Calculated properties

Compound & System & Method & Remark & Result \\
\hline
reaction [Sr(H2O)9]²⁺ + C4H4O6²⁻ ⇌ [Sr(C4H4O6)(H2O)7] + 2 H2O in aqueous solution & ligand, in any protonation state: L-tartrate & ωB97M-V/C-PCM//B3LYP-D4 with no outer waters & the same calculation in ωB97M-V/SMD missed its lab check & log K for binding at 25 °C 6.2 \\
reaction of [Mg(H2O)6]²⁺ with NH3 in water to give [Mg(NH3)(H2O)5]²⁺ and H2O & - & PBE0-D3(BJ)/SMD//B3LYP-D4 with no outer waters & the same calculation in ωB97M-V/SMD missed its lab check; the method's mean absolute error on like measurements is 8.8 log units & log K for binding at 25 °C 2.3 \\
anation of aqueous [PdCl2(H2O)2] by Cl⁻ to give [PdCl3(H2O)]⁻ and H2O & - & r2SCAN-D4/SMD//B3LYP-D4 with no outer waters & the same calculation in ωB97M-V/SMD missed its lab check; the method's mean absolute error on like measurements is 8.8 log units & log K for binding at 25 °C 10.7 \\
aqueous equilibrium [Cu(H2O)6]²⁺ + C2H4O7P2⁴⁻ ⇌ [Cu(C2H5O7P2)(OH)(H2O)2]²⁻ + 3 H2O & ligand, in any protonation state: 1-hydroxyethane-1,1-diphosphonate & ωB97M-V/C-PCM//B3LYP-D4 with no outer waters & the same calculation in ωB97M-V/SMD missed its lab check & log K for binding at 25 °C 52.0 \\
aqueous-phase ligand exchange [In(H3SiO4)(H2O)5]²⁺ + H3SiO4⁻ → [In(H3SiO4)2(H2O)4]⁺ + H2O & ligand, in any protonation state: silicate & r2SCAN-D4/SMD//B3LYP-D4 with 12 explicit outer waters & the same calculation in ωB97M-V/SMD missed its lab check; the method's mean absolute error on like measurements is 1.9 log units & log K for binding at 25 °C 2.9 \\
binding of the C3H6NO2⁻ anion to [Cu(H2O)6]²⁺ yielding [Cu(C3H6NO2)(H2O)3]⁺ + 3 H2O in water & ligand, in any protonation state: L-alaninate & PBE0-D3(BJ)/SMD//B3LYP-D4 with 12 explicit outer waters & the same calculation in ωB97M-V/SMD missed its lab check; the method's mean absolute error on like measurements is 2.2 log units & log K for binding at 25 °C 12.7 \\
[Sc(H2O)7]³⁺ + NH2OH ⇌ [Sc(NH2OH)(H2O)6]³⁺ + H2O in water & ligand, in any protonation state: hydroxylamine & ωB97M-V/SMD//B3LYP-D4 with 12 explicit outer waters plus a DLPNO-CCSD(T) correction found without them & the same calculation in ωB97M-V/SMD missed its lab check; the method's mean absolute error on like measurements is 2.3 log units; a structure keeps a stray imaginary mode & log K for binding at 25 °C 5.3 \\
aqueous 1:1 reaction of [Ce(H2O)8]³⁺ with the SO4²⁻ anion yielding [Ce(SO4)(H2O)7]⁺ plus H2O & ligand, in any protonation state: sulfate & PBE0-D3(BJ)/SMD//B3LYP-D4 with no outer waters & the same calculation in ωB97M-V/SMD missed its lab check; the method's mean absolute error on like measurements is 8.8 log units & log K for binding at 25 °C 11.7 \\
aqueous equilibrium [TaF6]⁻ + F⁻ ⇌ [TaF7]²⁻ & - & ωB97M-V/SMD//B3LYP-D4 with 12 explicit outer waters & this method missed its lab check; the method's mean absolute error on like measurements is 1.8 log units & log K for binding at 25 °C 3.0; standard Gibbs free energy of reaction at 25 °C -17.4 kJ/mol \\
binding of the C6H5O3⁻ anion to [Co(H2O)6]²⁺ yielding [Co(C6H5O3)(H2O)4]⁺ + 2 H2O in water & ligand, in any protonation state: maltolate & r2SCAN-D4/SMD//B3LYP-D4 with 12 explicit outer waters & the same calculation in ωB97M-V/SMD missed its lab check; the method's mean absolute error on like measurements is 1.9 log units & log K for binding at 25 °C 9.2 \\
formation of [Bi(HO2)2(H2O2)(OH)] and 3 H2O from [Bi(HO2)2(H2O)4]⁺ and HO2⁻ in aqueous solution & ligand, in any protonation state: peroxide & PBE0-D3(BJ)/SMD//B3LYP-D4 with no outer waters & the same calculation in ωB97M-V/SMD missed its lab check; the method's mean absolute error on like measurements is 8.8 log units & log K for binding at 25 °C 18.7 \\
the aqueous equilibrium [Ca(H2O)9]²⁺ + F⁻ ⇌ [CaF(H2O)7]⁺ + 2 H2O & - & ωB97M-V/SMD//B3LYP-D4 with no outer waters & this method missed its lab check; the method's mean absolute error on like measurements is 8.1 log units & log K for binding at 25 °C 14.9; standard Gibbs free energy of reaction at 25 °C -84.9 kJ/mol \\
aqueous 1:1 reaction of [Cr(H2O)6]³⁺ with the HPO4²⁻ anion yielding [Cr(HPO4)(H2O)5]⁺ plus H2O & ligand, in any protonation state: phosphate & ωB97M-V/C-PCM//B3LYP-D4 with no outer waters & the same calculation in ωB97M-V/SMD missed its lab check & log K for binding at 25 °C 41.2 \\
reaction of [Zn(H2O)6]²⁺ with CH5N in water to give [Zn(CH5N)(H2O)5]²⁺ and H2O & ligand, in any protonation state: methylamine & ωB97M-V/SMD//B3LYP-D4 with 12 explicit outer waters plus a DLPNO-CCSD(T) correction found without them & the same calculation in ωB97M-V/SMD missed its lab check; the method's mean absolute error on like measurements is 2.3 log units & log K for binding at 25 °C 4.5 \\
aqueous-phase ligand exchange [Ni(H2O)6]²⁺ + C2H3O2⁻ → [Ni(C2H3O2)(H2O)5]⁺ + H2O & ligand, in any protonation state: acetate & r2SCAN-D4/SMD//B3LYP-D4 with no outer waters & the same calculation in ωB97M-V/SMD missed its lab check; the method's mean absolute error on like measurements is 8.8 log units & log K for binding at 25 °C 9.1 \\
the aqueous equilibrium [Ce(SO4)(H2O)7]⁺ + SO4²⁻ ⇌ [Ce(SO4)2(H2O)6]⁻ + H2O & ligand, in any protonation state: sulfate & r2SCAN-D4/SMD//B3LYP-D4 with 12 explicit outer waters & the same calculation in ωB97M-V/SMD missed its lab check; the method's mean absolute error on like measurements is 1.9 log units; Ce's f orbital was held fixed, which can move it by several kJ/mol & log K for binding at 25 °C 4.9 \\